Simulation summary

crystal & space group & system & theory & remark & result & measured \\
\hline
Ge5SiN8 & F-43m & - & HSE06@PBE & - & computed direct band gap 3.172 eV & - \\
monoclinic AlGaO3 & Cm & -3% equibiaxial strain in (010) & DFT-PBE & - & unit-cell parameter a 11.82 Å; cell parameter along the b axis 3.065 Å; c-axis length 5.619 Å; volumetric mass density 4.863 g cm⁻³; mean distance to the closest neighbouring atom 1.817 Å; shortest O–neighbor distance in the first coordination shell 1.763 Å & - \\
monoclinic GaInTe3 & C2/m & - & DFT-PBEsol & - & cell volume per atom 30.5 Å³/atom & - \\
CsF & - & freestanding sheet & HSE06@PBE & - & computed bandgap 6.14 eV & - \\
monoclinic AlInO3 & C2/m & - & DFT-PBE & - & computed bandgap 1.96 eV & - \\
monoclinic Mg2O3Zn & C2/m & -3% equibiaxial strain in (010) & PET-OMAD-S (machine-learned potential) & - & cell volume per atom 9.1 Å³/atom & - \\
trigonal Cl2Ti & P-3m1 & at p = 0.5 GPa & DFT-HSE06 & - & computed bandgap 0.00 eV & - \\
zinc-blende GaSb & - & keeping the AlSb lattice & DFT-PBE & - & v_L (polycrystal) 3.915 km/s; transverse elastic wave velocity in the polycrystal 2.316 km/s; elastic Debye temperature θ_D 245.1 K & unstrained GaSb (F-43m): longitudinal speed of sound = 4.26 km/s (298 K), transverse speed of sound = 2.52 km/s; unstrained GaSb (zincblende, F-43m): Debye temperature = 266 K (300 K) \\
rutile IrO2 & - & uniaxial [001] strain of -4.5%, laterally clamped & revTPSS & - & average DOS within approximately ±0.2 eV of the Fermi level 0.444 states/eV per atom & - \\
monoclinic Nb4Si12TiZr & P2 & - & PET-MAD-S 1.6 (machine-learned potential) & - & cell volume per atom 14.7 Å³/atom & - \\
trigonal Cu6S5Te & P3m1 & - & DFT-PBE & - & average DOS within approximately ±0.4 eV of the Fermi level 0.785 states/eV per atom & - \\
Pb3HfZr2O9 & Cmmm & - & DFT-PBE & - & computed bandgap 2.42 eV & - \\
rhombohedral Pb3SiSn & R3m & - & PET-MAD-S 1.6 (machine-learned potential) & - & K_0 39 GPa & - \\
CoPt2NiSi4 & Pm & -2% biaxial strain in the (010) plane & DFT-PBEsol & doubtful: the average over energy may be far from the value at the Fermi level itself, and can even change the other way & average DOS within approximately ±0.2 eV of the Fermi level 0.283 states/eV per atom & - \\
wurtzite GaN & P63mc & - & DFT-PBE & - & lowest q = 0 optical phonon frequency ν_opt (minus sign if imaginary) 172.2 1/cm & - \\
Nb2RuCo3 & P63/mmc & - & SCAN & - & average DOS within approximately ±0.4 eV of the Fermi level 1.121 states/eV per atom; spin polarization near E_F -13.12 %; maximum local spin moment 1.489 Bohr magnetons & - \\
monoclinic Br2H8N4Zn & C2/m & +1% equibiaxial strain in (001) & DFT-r2SCAN & - & cell volume per atom 10.5 Å³/atom & - \\
tetragonal ILaS4Sc2 & P4/mmm & - & DFT-HSE06 & - & computed direct band gap 1.522 eV & - \\
hexagonal ReS2Se2Zr & P-6m2 & - & rev-vdW-DF2 & - & average DOS within approximately ±0.2 eV of the Fermi level 0.505 states/eV per atom & - \\
orthorhombic Cd2S2SeSn & Imm2 & keeping the Zn2SnS2Se lattice & DFT-PBEsol & - & average DOS within approximately ±0.2 eV of the Fermi level 0.164 states/eV per atom & - \\
rhombohedral LaRbS2 & R-3m & uniaxial strain ∥ [0001]: +0.8% & DFT-PBE & - & directionally averaged hole effective mass (harmonic mean) 0.783 m₀ & - \\
cubic F6NiTi & Fm-3m & - & DFT-PBE & - & cell volume per atom 14.7 Å³/atom & - \\
monoclinic Al3B5N8 & C2 & +3% equibiaxial strain in (100) & rev-vdW-DF2 & - & unit-cell parameter a 10.94 Å; cell parameter along the b axis 4.802 Å; c-axis length 5.637 Å; volumetric mass density 2.852 g cm⁻³; mean distance to the closest neighbouring atom 1.567 Å; shortest B–neighbor distance in the first coordination shell 1.467 Å & - \\
monoclinic C2Ge4Si5Sn & Cm & - & DFT-PBE & - & shortest C–neighbor distance in the first coordination shell 1.914 Å; maximum distance from C to its first-shell neighbors 2.254 Å & - \\
orthorhombic O5SbTa & Amm2 & - & GW (G0W0@PBE) & - & computed bandgap 2.87 eV & - \\
Ca2BiTaO6 & I4/m & at 2 GPa & HSE06@PBE & - & computed direct band gap 3.574 eV & - \\
rhombohedral GaInSeTe & R3m & +1.5% equibiaxial strain in (0001) & PBE+D4 & - & computed bandgap 0.19 eV & - \\
FeSb3 & Im-3 & on the lattice of RhSb3 & optB86b-vdW & - & average DOS within approximately ±0.4 eV of the Fermi level 0.766 states/eV per atom; spin polarization near E_F -65.77 %; maximum local spin moment 1.009 Bohr magnetons & - \\
rhombohedral Ge2N4Si & R3m & +0.75% equibiaxial strain in (0001) & DFT-PBE & - & directionally averaged hole effective mass (harmonic mean) 0.705 m₀; strain-induced change in total energy 2.004 meV per atom; mean in-plane stress (negative in compression) 4.564 GPa & - \\
cubic Mg2PdPt & Fm-3m & uniaxial strain ∥ [111]: -1% & DFT-PBE & - & cell volume per atom 15.9 Å³/atom & - \\
F4Si & - & freestanding sheet & DFT-PBE & - & mean distance to the closest neighbouring atom 1.689 Å; thickness t measured between outermost atomic centres 3.217 Å; unit-cell parameter a 3.619 Å; Si-site bond length averaged over the 6 nearest neighbours 1.742 Å & - \\
monoclinic Pb2STe & C2/m & ordered, space group C2/m & DFT-PBEsol & - & unit-cell parameter a 7.515 Å; cell parameter along the b axis 13.23 Å; c-axis length 7.545 Å; volumetric mass density 8.095 g cm⁻³; mean distance to the closest neighbouring atom 2.979 Å; conventional-cell β 109.6 ° & - \\